Computed values

| Crystal | Space group | Case | Method | Remark | Heat of formation [eV per atom] |
|---|---|---|---|---|---|
| AsP | P21/m | sheet, 1 layer | HSE06+D3(BJ) | doubtful: it includes the strain energy of another functional's geometry | 0.3 |
| Ti4NbVSi4 | P4/m | - | GGA-PBEsol | - | -0.8 |
| Sr4Zn2As2BiSb | Cm | - | r²SCAN | - | -1.0 |
| Cu2CdGeSTe3 | Cm | - | GGA-PBEsol | - | -0.2 |